Relaxed structures from a DFT study of the etch step (*N)SiF3 + CF4(g) → *N(CF3) + SiF4(g) (CF4 breaking the last Si-N back bond; once the site has reacted with 2 HF) on amorphous Si3N4 with 4.3 F and 4.3 NH per nm²

They can include metastable forms, forms that only their symmetry keeps from distorting, and reference structures, such as a clean host or a free molecule. Many lattices were held, and may come from another functional. Learned potentials proposed many of the starting structures, and made any amorphous part.

A slab (1 C, 11 F, 20 H, 41 N and 31 Si atoms), relaxed in r2SCAN+rVV10 with the first 39 atoms held:
104
Lattice="10.7284 0 0 0.5929 10.8538 0 0 0 25" pbc="T T F"
H 2.188 4.547 6
H 5.754 2.33 6.18
H 10.494 4.261 6.169
H 3.997 7.335 6.398
H 6.981 8.052 6.418
H 3.483 2.948 6.589
H 6.258 10.457 6.727
H 5.228 4.859 6.786
Si 1.007 4.577 6.898
H 1.956 8.568 7.009
H 10.335 1.802 7.179
N 3.734 6.919 7.282
Si 5.192 1.868 7.478
N 3.711 2.662 7.536
N 8.811 6.255 7.483
H 2.967 10.382 7.474
N 5.474 0.144 7.553
H 8.732 0.884 7.606
H 11.187 8.916 7.608
N 0.959 6.191 7.706
Si 7.428 7.49 7.714
N 8.138 0.096 7.828
Si 4.791 5.75 7.882
Si 2.231 7.385 7.867
N 10.335 8.554 8.019
N 1.193 3.546 8.275
Si 10.277 6.88 8.401
N 3.258 10.443 8.433
Si 10.619 2.415 8.501
N 6.178 6.616 8.522
Si 6.697 0.455 8.707
N 6.376 2.136 8.839
Si 2.889 3.427 8.774
Si 9.291 9.658 8.783
Si 8.696 4.95 8.914
N 7.897 8.588 8.904
N 9.094 3.269 8.985
N 3.942 4.813 9.137
N 2.371 7.853 9.543
N 0.532 1.144 9.593
Si 3.491 9.259 9.639
Si 2.249 0.787 9.654
Si 7.465 3.05 9.805
N 9.792 5.972 9.787
N 7.272 4.747 9.861
N 3.047 2.276 10.025
N 4.994 8.632 10
Si 6.659 8.915 10.05
Si 6.445 6.199 10.201
N 9.672 10.43 10.317
N 7.121 10.537 10.349
Si 3.945 5.077 10.826
Si 10.496 0.283 10.926
N 3.418 10.55 10.863
N 7.118 7.556 11.048
Si 1.971 7.059 11.092
N 5.039 6.27 11.23
N 2.306 5.338 11.273
N 7.684 2.534 11.426
Si 10.028 5.798 11.448
Si 8.445 10.325 11.532
Si 3.671 2.452 11.628
N 4.712 3.773 11.583
Si 4.711 7.91 11.594
N 11.111 7.108 11.717
N 10.481 4.142 11.792
N 0.993 9.797 11.782
N 3.059 7.959 12.12
N 4.745 1.253 12.221
N 10.134 1.395 12.178
Si 9.301 2.864 12.199
Si 1.404 4.249 12.321
Si 4.485 10.629 12.25
N 8.977 8.875 12.437
Si 6.441 1.761 12.49
H 5.06 4.071 12.49
N 8.735 6.039 12.546
Si 7.937 7.521 12.515
Si 10.668 8.598 12.493
N 5.435 9.201 12.5
N 2.286 2.798 12.604
N 7.338 0.385 12.875
Si 2.205 9.281 12.905
H 10.554 1.148 13.069
H 8.712 5.443 13.364
H 5.6 9.055 13.491
N 3.291 10.456 13.544
H 2.478 2.742 13.602
F 6.275 2.748 13.733
F 8.925 3.187 13.719
F 1.346 4.929 13.776
F 7.048 7.54 13.849
H 8.05 10.837 13.792
N 0.936 8.694 13.931
H 1.052 7.907 14.559
Si 2.397 0.368 14.996
F 0.944 0.987 15.067
F 3.393 1.578 15.198
F 6.117 10.304 15.397
F 5.526 8.379 16.193
F 3.141 10.284 16.25
C 6.28 9.441 16.413
F 7.553 9.091 16.471
F 5.922 10.028 17.536

A slab (1 C, 11 F, 20 H, 41 N and 31 Si atoms), relaxed in r2SCAN+rVV10 with the first 39 atoms held:
104
Lattice="10.7284 0 0 0.5929 10.8538 0 0 0 25" pbc="T T F"
H 2.188 4.547 6
H 5.754 2.33 6.18
H 10.494 4.261 6.169
H 3.997 7.335 6.398
H 6.981 8.052 6.418
H 3.483 2.948 6.589
H 6.258 10.457 6.727
H 5.228 4.859 6.786
Si 1.007 4.577 6.898
H 1.956 8.568 7.009
H 10.335 1.802 7.179
N 3.734 6.919 7.282
Si 5.192 1.868 7.478
N 3.711 2.662 7.536
N 8.811 6.255 7.483
H 2.967 10.382 7.474
N 5.474 0.144 7.553
H 8.732 0.884 7.606
H 11.187 8.916 7.608
N 0.959 6.191 7.706
Si 7.428 7.49 7.714
N 8.138 0.096 7.828
Si 4.791 5.75 7.882
Si 2.231 7.385 7.867
N 10.335 8.554 8.019
N 1.193 3.546 8.275
Si 10.277 6.88 8.401
N 3.258 10.443 8.433
Si 10.619 2.415 8.501
N 6.178 6.616 8.522
Si 6.697 0.455 8.707
N 6.376 2.136 8.839
Si 2.889 3.427 8.774
Si 9.291 9.658 8.783
Si 8.696 4.95 8.914
N 7.897 8.588 8.904
N 9.094 3.269 8.985
N 3.942 4.813 9.137
N 2.371 7.853 9.543
Si 2.259 0.793 9.648
N 0.539 1.163 9.609
Si 3.483 9.259 9.642
Si 7.466 3.049 9.802
N 9.791 5.972 9.787
N 7.269 4.746 9.858
N 3.095 2.254 9.994
N 4.989 8.641 10.01
Si 6.656 8.909 10.045
Si 6.439 6.197 10.201
N 7.115 10.53 10.343
N 9.668 10.45 10.317
Si 3.928 5.087 10.827
Si 10.495 0.302 10.929
N 3.402 10.55 10.871
N 7.114 7.553 11.043
Si 1.964 7.069 11.099
N 5.03 6.277 11.224
N 2.294 5.349 11.274
N 7.682 2.541 11.424
Si 10.021 5.806 11.451
Si 8.434 10.333 11.522
Si 3.652 2.446 11.629
N 4.649 3.792 11.631
Si 4.703 7.914 11.602
N 11.1 7.121 11.713
N 10.471 4.152 11.802
N 0.976 9.808 11.778
N 3.049 7.978 12.125
N 4.764 1.255 12.175
N 10.191 1.43 12.197
Si 9.3 2.882 12.203
Si 4.516 10.634 12.216
Si 1.403 4.26 12.329
N 8.961 8.884 12.429
Si 6.441 1.781 12.486
N 8.729 6.048 12.548
Si 7.926 7.525 12.515
Si 10.655 8.605 12.493
N 5.448 9.2 12.509
N 2.255 2.802 12.567
H 4.963 4.083 12.554
N 7.375 0.42 12.876
Si 2.187 9.313 12.904
H 1.694 2.049 12.955
H 10.124 0.962 13.097
H 8.719 5.465 13.376
H 5.605 9.051 13.502
N 3.287 10.523 13.499
F 6.252 2.761 13.727
F 8.885 3.184 13.714
F 1.329 5.001 13.758
F 7.037 7.538 13.846
H 7.929 10.776 13.754
N 0.921 8.719 13.926
H 1.039 7.963 14.59
C 3.637 10.539 14.843
F 4.25 0.273 15.033
F 0.566 2.661 15.134
F 3.739 9.286 15.383
F 2.162 0.344 15.618
F 2.962 3.41 15.678
Si 1.495 3.333 16.203
F 0.965 4.762 16.545
F 1.457 2.47 17.505

A slab (1 C, 11 F, 20 H, 41 N and 31 Si atoms), relaxed in r2SCAN+rVV10 with the first 39 atoms held:
104
Lattice="10.7284 0 0 0.5929 10.8538 0 0 0 25" pbc="T T F"
H 2.188 4.547 6
H 5.754 2.33 6.18
H 10.494 4.261 6.169
H 3.997 7.335 6.398
H 6.981 8.052 6.418
H 3.483 2.948 6.589
H 6.258 10.457 6.727
H 5.228 4.859 6.786
Si 1.007 4.577 6.898
H 1.956 8.568 7.009
H 10.335 1.802 7.179
N 3.734 6.919 7.282
Si 5.192 1.868 7.478
N 3.711 2.662 7.536
N 8.811 6.255 7.483
H 2.967 10.382 7.474
N 5.474 0.144 7.553
H 8.732 0.884 7.606
H 11.187 8.916 7.608
N 0.959 6.191 7.706
Si 7.428 7.49 7.714
N 8.138 0.096 7.828
Si 4.791 5.75 7.882
Si 2.231 7.385 7.867
N 10.335 8.554 8.019
N 1.193 3.546 8.275
Si 10.277 6.88 8.401
N 3.258 10.443 8.433
Si 10.619 2.415 8.501
N 6.178 6.616 8.522
Si 6.697 0.455 8.707
N 6.376 2.136 8.839
Si 2.889 3.427 8.774
Si 9.291 9.658 8.783
Si 8.696 4.95 8.914
N 7.897 8.588 8.904
N 9.094 3.269 8.985
N 3.942 4.813 9.137
N 2.371 7.853 9.543
N 0.535 1.154 9.602
Si 3.488 9.258 9.638
Si 2.254 0.792 9.653
Si 7.464 3.049 9.805
N 9.792 5.973 9.786
N 7.271 4.745 9.86
N 3.067 2.271 10.017
N 4.992 8.633 10.003
Si 6.658 8.911 10.049
Si 6.442 6.196 10.199
N 9.675 10.436 10.317
N 7.119 10.534 10.346
Si 3.943 5.075 10.828
Si 10.503 0.289 10.929
N 3.415 10.55 10.862
N 7.121 7.549 11.042
Si 1.973 7.061 11.099
N 5.036 6.271 11.226
N 2.306 5.337 11.283
N 7.684 2.536 11.427
Si 10.029 5.798 11.446
Si 8.442 10.331 11.525
Si 3.668 2.449 11.634
N 4.708 3.77 11.585
Si 4.707 7.909 11.597
N 11.11 7.11 11.715
N 10.479 4.142 11.782
N 0.991 9.8 11.786
N 3.056 7.969 12.129
N 4.747 1.251 12.231
N 10.168 1.41 12.182
Si 9.309 2.869 12.195
Si 4.495 10.621 12.229
Si 1.402 4.246 12.329
N 8.969 8.878 12.43
Si 6.445 1.771 12.492
H 5.038 4.07 12.499
N 8.737 6.038 12.544
Si 7.936 7.517 12.509
Si 10.664 8.598 12.49
N 5.457 9.2 12.491
N 2.277 2.798 12.582
N 7.37 0.408 12.88
Si 2.198 9.3 12.923
H 10.246 0.993 13.102
H 8.73 5.458 13.374
H 2.231 2.469 13.54
H 5.626 9.059 13.483
N 3.309 10.458 13.541
F 6.268 2.761 13.731
F 8.93 3.172 13.719
F 1.306 4.927 13.78
F 7.046 7.526 13.843
H 7.924 10.764 13.759
N 0.919 8.711 13.932
F 4.323 5.798 14.308
H 1.022 7.961 14.604
Si 2.997 0.047 15.127
F 4.542 7.748 15.229
F 2.599 1.554 15.396
C 4.116 6.498 15.416
F 5.133 10.796 15.451
F 2.824 6.522 15.694
F 2.806 10.03 16.172
F 4.781 5.954 16.416

A slab (1 C, 11 F, 20 H, 41 N and 31 Si atoms), relaxed in r2SCAN+rVV10 with the first 39 atoms held:
104
Lattice="10.7284 0 0 0.5929 10.8538 0 0 0 25" pbc="T T F"
H 2.188 4.547 6
H 5.754 2.33 6.18
H 10.494 4.261 6.169
H 3.997 7.335 6.398
H 6.981 8.052 6.418
H 3.483 2.948 6.589
H 6.258 10.457 6.727
H 5.228 4.859 6.786
Si 1.007 4.577 6.898
H 1.956 8.568 7.009
H 10.335 1.802 7.179
N 3.734 6.919 7.282
Si 5.192 1.868 7.478
N 3.711 2.662 7.536
N 8.811 6.255 7.483
H 2.967 10.382 7.474
N 5.474 0.144 7.553
H 8.732 0.884 7.606
H 11.187 8.916 7.608
N 0.959 6.191 7.706
Si 7.428 7.49 7.714
N 8.138 0.096 7.828
Si 4.791 5.75 7.882
Si 2.231 7.385 7.867
N 10.335 8.554 8.019
N 1.193 3.546 8.275
Si 10.277 6.88 8.401
N 3.258 10.443 8.433
Si 10.619 2.415 8.501
N 6.178 6.616 8.522
Si 6.697 0.455 8.707
N 6.376 2.136 8.839
Si 2.889 3.427 8.774
Si 9.291 9.658 8.783
Si 8.696 4.95 8.914
N 7.897 8.588 8.904
N 9.094 3.269 8.985
N 3.942 4.813 9.137
N 2.371 7.853 9.543
Si 2.265 0.791 9.644
N 0.542 1.163 9.608
Si 3.484 9.261 9.642
Si 7.466 3.049 9.803
N 9.79 5.973 9.787
N 7.269 4.746 9.86
N 3.1 2.251 9.992
N 4.988 8.637 10.005
Si 6.653 8.911 10.044
Si 6.437 6.197 10.202
N 7.113 10.532 10.343
N 9.668 10.451 10.317
Si 3.921 5.089 10.829
Si 10.5 0.295 10.924
N 3.41 10.553 10.865
N 7.109 7.556 11.046
Si 1.96 7.075 11.098
N 5.029 6.274 11.226
N 2.288 5.358 11.27
N 7.68 2.543 11.427
Si 10.019 5.808 11.451
Si 8.431 10.337 11.521
Si 3.633 2.442 11.635
Si 4.703 7.914 11.599
N 4.619 3.794 11.656
N 11.095 7.125 11.713
N 10.468 4.155 11.806
N 0.979 9.804 11.781
N 3.048 7.978 12.125
N 4.744 1.254 12.206
N 10.204 1.431 12.193
Si 9.302 2.881 12.202
Si 4.486 10.631 12.248
Si 1.401 4.274 12.338
N 8.959 8.889 12.431
Si 6.432 1.781 12.49
N 2.211 2.783 12.548
N 8.726 6.051 12.549
Si 7.925 7.529 12.515
Si 10.653 8.608 12.493
N 5.435 9.202 12.511
H 4.95 4.085 12.571
H 1.519 2.041 12.67
N 7.375 0.425 12.874
Si 2.193 9.306 12.914
H 10.11 0.958 13.089
H 8.72 5.469 13.377
H 5.568 9.05 13.507
N 3.281 10.487 13.533
F 6.258 2.772 13.724
F 8.909 3.159 13.725
H 7.924 10.774 13.748
F 1.337 5.014 13.758
F 7.043 7.542 13.853
N 0.914 8.724 13.932
H 1.021 7.969 14.599
Si 2.51 0.358 15.037
F 1.24 1.289 15.112
F 3.784 1.219 15.371
F 5.499 9.07 15.718
F 7.47 9.966 15.805
F 2.925 10.158 16.193
C 6.539 9.326 16.512
F 7.035 8.194 16.968
F 6.145 10.089 17.512

A slab (1 C, 11 F, 20 H, 41 N and 31 Si atoms), relaxed in r2SCAN+rVV10 with the first 39 atoms held:
104
Lattice="10.7284 0 0 0.5929 10.8538 0 0 0 25" pbc="T T F"
H 2.188 4.547 6
H 5.754 2.33 6.18
H 10.494 4.261 6.169
H 3.997 7.335 6.398
H 6.981 8.052 6.418
H 3.483 2.948 6.589
H 6.258 10.457 6.727
H 5.228 4.859 6.786
Si 1.007 4.577 6.898
H 1.956 8.568 7.009
H 10.335 1.802 7.179
N 3.734 6.919 7.282
Si 5.192 1.868 7.478
N 3.711 2.662 7.536
N 8.811 6.255 7.483
H 2.967 10.382 7.474
N 5.474 0.144 7.553
H 8.732 0.884 7.606
H 11.187 8.916 7.608
N 0.959 6.191 7.706
Si 7.428 7.49 7.714
N 8.138 0.096 7.828
Si 4.791 5.75 7.882
Si 2.231 7.385 7.867
N 10.335 8.554 8.019
N 1.193 3.546 8.275
Si 10.277 6.88 8.401
N 3.258 10.443 8.433
Si 10.619 2.415 8.501
N 6.178 6.616 8.522
Si 6.697 0.455 8.707
N 6.376 2.136 8.839
Si 2.889 3.427 8.774
Si 9.291 9.658 8.783
Si 8.696 4.95 8.914
N 7.897 8.588 8.904
N 9.094 3.269 8.985
N 3.942 4.813 9.137
N 2.371 7.853 9.543
N 0.536 1.157 9.605
Si 3.487 9.26 9.64
Si 2.256 0.792 9.654
Si 7.464 3.049 9.804
N 9.791 5.974 9.786
N 7.271 4.746 9.86
N 3.076 2.266 10.011
N 4.991 8.634 10.005
Si 6.657 8.91 10.047
Si 6.441 6.196 10.2
N 9.674 10.438 10.318
N 7.117 10.533 10.346
Si 3.94 5.076 10.827
Si 10.503 0.292 10.93
N 3.414 10.55 10.866
N 7.117 7.551 11.042
Si 1.971 7.062 11.098
N 5.035 6.271 11.23
N 2.304 5.338 11.28
N 7.682 2.537 11.426
Si 10.026 5.798 11.445
Si 8.44 10.331 11.524
Si 3.664 2.446 11.633
N 4.698 3.772 11.59
Si 4.706 7.909 11.598
N 11.107 7.111 11.715
N 10.475 4.143 11.782
N 0.987 9.799 11.785
N 3.054 7.968 12.128
N 4.746 1.249 12.227
N 10.178 1.415 12.187
Si 9.308 2.871 12.195
Si 4.493 10.621 12.24
Si 1.399 4.253 12.33
N 8.966 8.878 12.431
Si 6.443 1.772 12.491
H 5.025 4.07 12.506
N 8.734 6.039 12.543
Si 7.934 7.517 12.508
Si 10.66 8.597 12.491
N 5.449 9.196 12.503
N 2.273 2.808 12.572
N 7.374 0.412 12.879
Si 2.196 9.297 12.919
H 10.163 0.965 13.097
H 8.721 5.454 13.368
H 2.082 2.363 13.461
H 5.594 9.045 13.498
N 3.304 10.456 13.546
F 6.267 2.764 13.727
F 8.924 3.172 13.717
F 1.299 4.947 13.774
F 7.043 7.515 13.841
H 7.921 10.763 13.754
N 0.918 8.711 13.933
H 1.029 7.951 14.593
Si 2.787 0.171 15.116
F 1.921 1.481 15.313
F 4.272 0.571 15.472
F 7.328 9.704 15.737
F 5.446 8.63 15.848
F 2.874 9.994 16.187
C 6.547 8.964 16.519
F 7.191 7.869 16.875
F 6.213 9.658 17.59

A slab (1 C, 7 F, 20 H, 41 N and 30 Si atoms), relaxed in r2SCAN+rVV10 with the first 39 atoms held:
99
Lattice="10.7284 0 0 0.5929 10.8538 0 0 0 25" pbc="T T F"
H 2.188 4.547 6
H 5.754 2.33 6.18
H 10.494 4.261 6.169
H 3.997 7.335 6.398
H 6.981 8.052 6.418
H 3.483 2.948 6.589
H 6.258 10.457 6.727
H 5.228 4.859 6.786
Si 1.007 4.577 6.898
H 1.956 8.568 7.009
H 10.335 1.802 7.179
N 3.734 6.919 7.282
Si 5.192 1.868 7.478
N 3.711 2.662 7.536
N 8.811 6.255 7.483
H 2.967 10.382 7.474
N 5.474 0.144 7.553
H 8.732 0.884 7.606
H 11.187 8.916 7.608
N 0.959 6.191 7.706
Si 7.428 7.49 7.714
N 8.138 0.096 7.828
Si 4.791 5.75 7.882
Si 2.231 7.385 7.867
N 10.335 8.554 8.019
N 1.193 3.546 8.275
Si 10.277 6.88 8.401
N 3.258 10.443 8.433
Si 10.619 2.415 8.501
N 6.178 6.616 8.522
Si 6.697 0.455 8.707
N 6.376 2.136 8.839
Si 2.889 3.427 8.774
Si 9.291 9.658 8.783
Si 8.696 4.95 8.914
N 7.897 8.588 8.904
N 9.094 3.269 8.985
N 3.942 4.813 9.137
N 2.371 7.853 9.543
N 0.537 1.157 9.602
Si 3.487 9.258 9.639
Si 2.257 0.793 9.652
Si 7.465 3.049 9.804
N 9.791 5.972 9.786
N 7.27 4.745 9.859
N 3.077 2.265 10.009
N 4.991 8.636 10.007
Si 6.658 8.908 10.047
Si 6.441 6.196 10.201
N 9.672 10.442 10.315
N 7.117 10.532 10.345
Si 3.939 5.08 10.827
Si 10.502 0.293 10.925
N 3.411 10.548 10.867
N 7.119 7.549 11.041
Si 1.971 7.062 11.1
N 5.033 6.275 11.229
N 2.304 5.338 11.286
N 7.689 2.539 11.425
Si 10.027 5.797 11.447
Si 8.44 10.331 11.522
Si 3.669 2.451 11.631
N 4.698 3.778 11.59
Si 4.705 7.912 11.601
N 11.107 7.11 11.714
N 10.479 4.143 11.788
N 0.986 9.798 11.773
N 3.053 7.973 12.13
N 4.764 1.256 12.2
N 10.183 1.414 12.186
Si 9.313 2.87 12.196
Si 4.518 10.631 12.213
Si 1.404 4.252 12.341
N 8.966 8.879 12.426
Si 6.452 1.777 12.488
H 5.017 4.074 12.51
N 8.735 6.041 12.546
Si 7.932 7.519 12.511
Si 10.659 8.598 12.484
N 5.454 9.2 12.499
N 2.286 2.811 12.583
N 7.377 0.413 12.877
Si 2.188 9.306 12.914
H 10.189 0.965 13.096
H 2.067 2.283 13.419
H 8.728 5.461 13.376
H 5.615 9.067 13.493
N 3.3 10.497 13.505
F 6.27 2.764 13.726
F 8.929 3.165 13.721
F 1.295 4.954 13.78
F 7.042 7.534 13.843
H 7.934 10.77 13.756
N 0.912 8.722 13.924
H 1.02 7.98 14.604
C 3.582 10.752 14.834
F 4.929 10.793 15.069
F 2.521 1.107 15.248
F 3.071 9.841 15.681

A slab (1 C, 7 F, 20 H, 41 N and 30 Si atoms), relaxed in r2SCAN+rVV10 with the first 39 atoms held:
99
Lattice="10.7284 0 0 0.5929 10.8538 0 0 0 25" pbc="T T F"
H 2.188 4.547 6
H 5.754 2.33 6.18
H 10.494 4.261 6.169
H 3.997 7.335 6.398
H 6.981 8.052 6.418
H 3.483 2.948 6.589
H 6.258 10.457 6.727
H 5.228 4.859 6.786
Si 1.007 4.577 6.898
H 1.956 8.568 7.009
H 10.335 1.802 7.179
N 3.734 6.919 7.282
Si 5.192 1.868 7.478
N 3.711 2.662 7.536
N 8.811 6.255 7.483
H 2.967 10.382 7.474
N 5.474 0.144 7.553
H 8.732 0.884 7.606
H 11.187 8.916 7.608
N 0.959 6.191 7.706
Si 7.428 7.49 7.714
N 8.138 0.096 7.828
Si 4.791 5.75 7.882
Si 2.231 7.385 7.867
N 10.335 8.554 8.019
N 1.193 3.546 8.275
Si 10.277 6.88 8.401
N 3.258 10.443 8.433
Si 10.619 2.415 8.501
N 6.178 6.616 8.522
Si 6.697 0.455 8.707
N 6.376 2.136 8.839
Si 2.889 3.427 8.774
Si 9.291 9.658 8.783
Si 8.696 4.95 8.914
N 7.897 8.588 8.904
N 9.094 3.269 8.985
N 3.942 4.813 9.137
N 2.371 7.853 9.543
N 0.536 1.156 9.601
Si 3.487 9.258 9.638
Si 2.255 0.792 9.653
Si 7.465 3.049 9.804
N 9.791 5.972 9.786
N 7.27 4.745 9.859
N 3.074 2.267 10.011
N 4.992 8.636 10.006
Si 6.659 8.909 10.048
Si 6.441 6.196 10.2
N 9.673 10.44 10.315
N 7.118 10.532 10.345
Si 3.94 5.079 10.827
Si 10.502 0.292 10.926
N 3.412 10.548 10.867
N 7.12 7.549 11.041
Si 1.972 7.061 11.1
N 5.033 6.275 11.229
N 2.305 5.337 11.286
N 7.688 2.539 11.426
Si 10.027 5.797 11.447
Si 8.441 10.331 11.523
Si 3.671 2.451 11.63
N 4.704 3.777 11.588
Si 4.705 7.912 11.6
N 11.108 7.11 11.714
N 10.479 4.143 11.787
N 0.987 9.797 11.774
N 3.053 7.973 12.13
N 4.764 1.256 12.201
N 10.178 1.413 12.183
Si 9.313 2.87 12.196
Si 4.517 10.631 12.214
Si 1.404 4.247 12.337
N 8.967 8.878 12.426
Si 6.451 1.775 12.488
H 5.028 4.074 12.505
N 8.735 6.04 12.546
Si 7.932 7.518 12.511
Si 10.659 8.598 12.485
N 5.455 9.2 12.498
N 2.283 2.803 12.579
N 7.374 0.411 12.878
Si 2.189 9.305 12.916
H 10.224 0.98 13.1
H 8.729 5.461 13.376
H 2.142 2.35 13.475
H 5.619 9.067 13.491
N 3.302 10.493 13.508
F 6.268 2.761 13.728
F 8.929 3.166 13.72
F 1.302 4.938 13.782
F 7.043 7.533 13.843
H 7.94 10.773 13.76
N 0.912 8.72 13.925
H 1.02 7.978 14.605
C 3.58 10.753 14.835
F 4.926 10.806 15.072
F 2.509 1.106 15.249
F 3.076 9.841 15.685

A slab (1 C, 7 F, 20 H, 41 N and 30 Si atoms), relaxed in r2SCAN+rVV10 with the first 39 atoms held:
99
Lattice="10.7284 0 0 0.5929 10.8538 0 0 0 25" pbc="T T F"
H 2.188 4.547 6
H 5.754 2.33 6.18
H 10.494 4.26 6.169
H 3.997 7.335 6.398
H 6.981 8.052 6.418
H 3.483 2.948 6.589
H 6.258 10.457 6.727
H 5.228 4.858 6.786
Si 1.007 4.578 6.898
H 1.956 8.568 7.009
H 10.335 1.802 7.178
N 3.734 6.919 7.282
Si 5.192 1.868 7.478
N 3.711 2.662 7.536
N 8.811 6.255 7.483
H 2.967 10.382 7.474
N 5.474 0.144 7.553
H 8.732 0.884 7.606
H 11.187 8.916 7.608
N 0.959 6.191 7.706
Si 7.428 7.49 7.714
N 8.138 0.096 7.828
Si 4.791 5.75 7.882
Si 2.231 7.385 7.867
N 10.335 8.554 8.019
N 1.193 3.546 8.276
Si 10.277 6.88 8.401
N 3.258 10.443 8.433
Si 10.619 2.415 8.501
N 6.178 6.616 8.522
Si 6.696 0.455 8.708
N 6.376 2.136 8.84
Si 2.89 3.427 8.774
Si 9.291 9.658 8.783
Si 8.696 4.95 8.914
N 7.897 8.588 8.904
N 9.094 3.269 8.985
N 3.942 4.813 9.137
N 2.371 7.853 9.543
Si 2.262 0.793 9.648
N 0.54 1.162 9.605
Si 3.484 9.259 9.641
Si 7.466 3.049 9.803
N 9.791 5.971 9.787
N 7.268 4.746 9.858
N 3.091 2.257 9.999
N 4.99 8.64 10.01
Si 6.656 8.908 10.045
Si 6.438 6.196 10.201
N 7.114 10.53 10.343
N 9.667 10.452 10.314
Si 3.93 5.086 10.828
Si 10.498 0.298 10.921
N 3.408 10.55 10.869
N 7.115 7.551 11.043
Si 1.967 7.068 11.101
N 5.03 6.277 11.226
N 2.298 5.348 11.282
N 7.688 2.543 11.426
Si 10.025 5.8 11.449
Si 8.434 10.332 11.519
Si 3.655 2.45 11.634
N 4.66 3.791 11.624
Si 4.703 7.915 11.603
N 11.102 7.116 11.712
N 10.477 4.146 11.796
N 0.978 9.798 11.759
N 3.05 7.98 12.126
N 4.767 1.258 12.181
N 10.199 1.423 12.194
Si 9.311 2.877 12.199
Si 4.516 10.637 12.218
Si 1.404 4.266 12.347
N 8.962 8.882 12.423
Si 6.446 1.781 12.485
H 4.977 4.086 12.544
N 8.731 6.043 12.546
Si 7.929 7.521 12.512
Si 10.655 8.602 12.482
N 5.448 9.202 12.51
N 2.269 2.813 12.586
N 7.379 0.419 12.874
Si 2.184 9.318 12.898
H 1.734 2.063 13.012
H 10.099 0.941 13.083
H 8.731 5.469 13.38
H 5.605 9.059 13.505
N 3.278 10.53 13.487
F 6.263 2.763 13.726
F 8.919 3.159 13.722
F 1.296 5.003 13.766
F 7.044 7.538 13.845
H 7.934 10.776 13.753
N 0.914 8.734 13.918
H 1.029 7.993 14.597
C 3.543 10.679 14.842
F 4.221 0.257 15.051
F 2.137 0.712 15.446
F 3.419 9.518 15.54

A slab (1 C, 7 F, 20 H, 41 N and 30 Si atoms), relaxed in r2SCAN+rVV10 with the first 39 atoms held:
99
Lattice="10.7284 0 0 0.5929 10.8538 0 0 0 25" pbc="T T F"
H 2.188 4.547 6
H 5.754 2.33 6.18
H 10.494 4.261 6.169
H 3.997 7.335 6.398
H 6.981 8.052 6.418
H 3.483 2.948 6.589
H 6.258 10.457 6.727
H 5.228 4.859 6.786
Si 1.007 4.577 6.898
H 1.956 8.568 7.009
H 10.335 1.802 7.179
N 3.734 6.919 7.282
Si 5.192 1.868 7.478
N 3.711 2.662 7.536
N 8.811 6.255 7.483
H 2.967 10.382 7.474
N 5.474 0.144 7.553
H 8.732 0.884 7.606
H 11.187 8.916 7.608
N 0.959 6.191 7.706
Si 7.428 7.49 7.714
N 8.138 0.096 7.828
Si 4.791 5.75 7.882
Si 2.231 7.385 7.867
N 10.335 8.554 8.019
N 1.193 3.546 8.275
Si 10.277 6.88 8.401
N 3.258 10.443 8.433
Si 10.619 2.415 8.501
N 6.178 6.616 8.522
Si 6.697 0.455 8.707
N 6.376 2.136 8.839
Si 2.889 3.427 8.774
Si 9.291 9.658 8.783
Si 8.696 4.95 8.914
N 7.897 8.588 8.904
N 9.094 3.269 8.985
N 3.942 4.813 9.137
N 2.371 7.853 9.543
Si 2.262 0.793 9.648
N 0.54 1.162 9.605
Si 3.484 9.259 9.641
Si 7.466 3.049 9.802
N 9.791 5.972 9.787
N 7.268 4.746 9.858
N 3.091 2.257 9.999
N 4.99 8.641 10.011
Si 6.656 8.908 10.044
Si 6.438 6.197 10.201
N 7.114 10.53 10.343
N 9.666 10.453 10.314
Si 3.928 5.088 10.828
Si 10.498 0.299 10.921
N 3.407 10.549 10.869
N 7.114 7.552 11.043
Si 1.965 7.07 11.101
N 5.029 6.278 11.226
N 2.296 5.35 11.281
N 7.687 2.543 11.425
Si 10.024 5.801 11.449
Si 8.433 10.332 11.52
Si 3.652 2.451 11.635
N 4.654 3.794 11.629
Si 4.703 7.916 11.604
N 11.1 7.118 11.712
N 10.476 4.148 11.797
N 0.977 9.799 11.76
N 3.049 7.982 12.126
N 4.766 1.258 12.179
N 10.199 1.424 12.194
Si 9.31 2.878 12.198
Si 4.515 10.638 12.218
Si 1.404 4.268 12.346
N 8.961 8.883 12.425
Si 6.445 1.782 12.484
H 4.971 4.087 12.549
N 8.73 6.044 12.546
Si 7.928 7.522 12.512
Si 10.655 8.603 12.485
N 5.446 9.204 12.513
N 2.263 2.812 12.585
N 7.379 0.421 12.874
Si 2.184 9.321 12.897
H 1.706 2.056 12.972
H 10.095 0.941 13.083
H 8.728 5.469 13.38
H 5.596 9.058 13.508
N 3.276 10.535 13.484
F 6.261 2.763 13.726
F 8.917 3.161 13.722
F 1.298 5.01 13.763
F 7.04 7.536 13.844
H 7.937 10.778 13.753
N 0.915 8.736 13.919
H 1.031 7.993 14.597
C 3.518 10.706 14.841
F 4.15 0.389 15.061
F 2.031 0.664 15.437
F 3.486 9.536 15.539
